Computed values

Calculations on a surface Zn atom (bonded to 3 O, and to F of the adsorbate; level with the adsorbate-free surface's top heavy atom) beside reacted ClF3 (split into ClF2 (on O and Zn) and F (on Zn)) on bare wurtzite ZnO(10-10) surface (surface coverage 0.75 nm⁻²) with r2SCAN on r2SCAN+rVV10 geometries (remark: other products may be lower) yield a ground-state Bader charge of Zn of 1.32 e and a Q_Bader of Zn (final state, incl. core-hole charge) of 1.91 e.
With r2SCAN on r2SCAN+rVV10 geometries, we obtain for a surface Zn atom (bonded to 3 S, and to O of the adsorbate; 2.2 Å below the adsorbate-free surface's top heavy atom) beside reacted O3 (split into HO2 (with H from the slab, on S) and HOS (with SH from the slab, on Zn)) on zb-ZnS(110) with one H2S per outermost Zn, 1/3 dissociated into SH + H (surface coverage 0.82 nm⁻²) (remark: the surface is metastable, as it has a lower form; other products may be lower) a ground-state Bader charge of Zn of 1.02 e and a Q_Bader of Zn (final state, incl. core-hole charge) of 1.52 e.